Relaxed structures from a DFT study of SiMe2Cl2 adsorbed on bare monoclinic HfO2(-111)

They can include metastable forms and reference structures, such as a clean host or a free molecule. Learned potentials proposed many of the starting structures, and made any amorphous part.

A slab (C2Cl2H6Hf36O72Si), relaxed in r2SCAN+rVV10 with the first 36 atoms held:
119
Lattice="11.8704 0 0 -4.9449 11.0328 0 0 0 30" pbc="T T F"
O 7.925 3.174 5
O 2.319 6.852 5
O -3.286 10.529 5
O 10.59 0.415 5.448
O 4.985 4.093 5.448
O -0.62 7.771 5.448
O 4.385 0.5 5.553
O -1.22 4.177 5.553
O 5.045 7.855 5.553
O 8.164 0.628 5.949
Hf 9.442 2.306 5.904
O 2.559 4.306 5.949
Hf 3.837 5.984 5.904
O -3.046 7.983 5.949
Hf -1.768 9.662 5.904
O 1.771 1.988 6.135
O 8.036 5.665 6.135
O 2.431 9.343 6.135
Hf 3.791 2.556 6.16
Hf -1.815 6.234 6.16
Hf 4.451 9.911 6.16
Hf 6.25 0.095 6.445
Hf 0.579 0.316 6.425
Hf 0.645 3.773 6.445
Hf 6.844 3.994 6.425
Hf 6.91 7.45 6.445
Hf 1.239 7.671 6.425
O 5.826 2.099 6.943
O 0.221 5.776 6.943
O 6.486 9.454 6.943
O -0.571 2.208 7.154
O 5.695 5.886 7.154
O 0.089 9.564 7.154
O 8.513 3.061 7.492
O 2.908 6.738 7.492
O -2.697 10.416 7.492
O 3.742 2.908 8.125
O -1.869 6.57 8.127
O 4.391 10.247 8.131
O 6.643 0.182 8.498
O 1.032 3.863 8.497
O 7.298 7.532 8.499
O 0.226 0.269 8.735
O 6.491 3.949 8.738
O 0.887 7.621 8.726
Hf 5.501 2.023 9.039
Hf -0.12 5.698 9.028
Hf 6.148 9.386 9.02
O 4.215 0.431 9.164
O -1.394 4.108 9.193
O 4.877 7.78 9.2
Hf -0.287 2.253 9.296
Hf 5.971 5.926 9.3
Hf 0.376 9.602 9.268
Hf 8.534 3.508 9.488
Hf 2.931 7.221 9.49
Hf -2.668 10.907 9.498
O 9.648 1.67 9.571
O 4.045 5.349 9.603
O -1.562 9.03 9.576
Hf 2.765 3.749 9.732
Hf -2.83 7.454 9.724
Hf 8.36 0.096 9.762
O 1.759 1.843 10.042
O 8.037 5.506 10.049
O 2.418 9.191 10.046
O 7.232 1.931 10.286
O 1.62 5.609 10.276
O -3.986 9.282 10.269
O 4.473 2.833 10.624
O -1.084 6.569 10.627
O 5.172 10.227 10.624
O -0.238 2.767 11.302
O 6.044 6.436 11.334
O 0.4 10.125 11.268
O 8.855 3.596 11.621
O 3.262 7.25 11.616
O -2.361 10.923 11.606
O 7.997 0.023 11.837
O 2.437 3.69 11.831
O -3.176 7.355 11.806
Hf 7.778 5.383 12.209
Hf 1.407 1.791 12.35
Hf 1.998 5.677 12.32
Hf 2.058 9.183 12.331
Hf -3.579 9.348 12.321
Hf 7.658 2.031 12.436
O 6.437 3.843 12.364
O 0.262 0.079 12.626
Hf 4.475 3.236 12.578
Hf -1.113 6.934 12.589
O 0.902 7.486 12.569
Hf 5.17 10.562 12.575
O 5.717 1.518 12.874
O 9.689 1.485 12.949
Hf -1.199 3.46 12.947
O 0.117 5.17 12.887
Hf 4.98 7.202 12.854
O 6.402 8.754 12.896
Hf -0.526 10.872 12.861
O 3.894 5.3 13.197
O -1.725 8.959 13.216
O 3.274 1.688 13.311
O -2.307 5.434 13.268
O 3.928 9.047 13.26
O 0.355 2.599 13.798
O 0.978 9.971 13.766
O 6.632 6.106 13.868
Cl 8.319 3.129 14.713
H 5.725 3.377 15.134
Si 6.281 5.77 15.422
H 4.279 4.342 15.588
Cl 4.795 7.302 15.678
C 5.347 4.197 15.753
H 8.479 5.474 16.431
H 8.026 7.188 16.376
C 7.658 6.179 16.573
H 5.496 3.877 16.787
H 7.331 6.128 17.613

A slab (C2Cl2H6Hf36O72Si), relaxed in r2SCAN+rVV10 with the first 36 atoms held:
119
Lattice="11.8704 0 0 -4.9449 11.0328 0 0 0 30" pbc="T T F"
O 7.925 3.174 5
O 2.319 6.852 5
O -3.286 10.529 5
O 10.59 0.415 5.448
O 4.985 4.093 5.448
O -0.62 7.771 5.448
O 4.385 0.5 5.553
O -1.22 4.177 5.553
O 5.045 7.855 5.553
O 8.164 0.628 5.949
Hf 9.442 2.306 5.904
O 2.559 4.306 5.949
Hf 3.837 5.984 5.904
O -3.046 7.983 5.949
Hf -1.768 9.662 5.904
O 1.771 1.988 6.135
O 8.036 5.665 6.135
O 2.431 9.343 6.135
Hf 3.791 2.556 6.16
Hf -1.815 6.234 6.16
Hf 4.451 9.911 6.16
Hf 6.25 0.095 6.445
Hf 0.579 0.316 6.425
Hf 0.645 3.773 6.445
Hf 6.844 3.994 6.425
Hf 6.91 7.45 6.445
Hf 1.239 7.671 6.425
O 5.826 2.099 6.943
O 0.221 5.776 6.943
O 6.486 9.454 6.943
O -0.571 2.208 7.154
O 5.695 5.886 7.154
O 0.089 9.564 7.154
O 8.513 3.061 7.492
O 2.908 6.738 7.492
O -2.697 10.416 7.492
O 3.733 2.905 8.132
O -1.866 6.575 8.121
O 4.401 10.258 8.129
O 6.642 0.185 8.497
O 1.034 3.849 8.503
O 7.296 7.542 8.493
O 0.235 0.278 8.728
O 6.488 3.944 8.733
O 0.884 7.621 8.738
Hf 5.483 2.029 9.024
Hf -0.099 5.7 9.039
Hf 6.143 9.379 9.027
O 4.214 0.428 9.163
O -1.385 4.1 9.197
O 4.868 7.793 9.187
Hf -0.299 2.251 9.29
Hf 5.977 5.935 9.287
Hf 0.386 9.598 9.282
Hf 8.534 3.544 9.49
Hf 2.922 7.208 9.518
Hf -2.66 10.884 9.468
O 9.642 1.676 9.577
O 4.051 5.351 9.581
O -1.554 9.027 9.603
Hf 8.37 0.079 9.74
Hf -2.841 7.429 9.723
Hf 2.766 3.796 9.756
O 8.015 5.516 10.04
O 2.438 9.194 10.043
O 1.769 1.837 10.052
O 7.226 1.931 10.281
O 1.625 5.597 10.278
O -3.983 9.294 10.265
O 4.498 2.858 10.634
O -1.15 6.501 10.608
O 5.201 10.263 10.632
O -0.248 2.696 11.346
O 6.02 6.48 11.286
O 0.454 10.177 11.265
O 8.89 3.563 11.608
O 3.248 7.247 11.636
O -2.368 10.957 11.593
O 8.054 0.015 11.829
O -3.169 7.388 11.813
O 2.4 3.682 11.852
Hf 1.526 1.728 12.2
Hf 7.635 1.997 12.33
Hf 7.642 5.508 12.336
O 0.799 7.512 12.268
Hf 2.094 9.115 12.345
Hf -3.594 9.369 12.315
Hf 2.039 5.715 12.447
O 6.53 3.788 12.55
Hf 4.509 3.218 12.588
Hf -1.132 6.931 12.556
Hf 5.161 10.602 12.593
O 0.269 0.158 12.668
O 5.754 1.476 12.921
Hf -1.278 3.554 12.854
O 0.085 5.155 12.855
Hf 5.042 7.162 12.917
O 6.391 8.857 12.853
Hf -0.484 10.825 12.873
O 4.069 5.172 13.009
O 9.521 1.629 13.23
O -1.725 8.984 13.196
O 3.275 1.667 13.326
O -2.354 5.383 13.256
O 3.982 9.1 13.275
O 0.459 2.592 13.846
O 6.603 6.298 13.785
O 0.984 9.898 13.771
Cl 2.438 6.809 14.7
Si 0.359 2.503 15.463
H 10.897 0.448 15.649
Cl -1.395 3.678 15.719
H 0.761 0.105 15.803
H 1.912 4.342 15.957
C -0.034 0.804 16.077
H 2.674 2.753 16.144
C 1.759 3.325 16.326
H -0.134 0.788 17.164
H 1.596 3.369 17.404
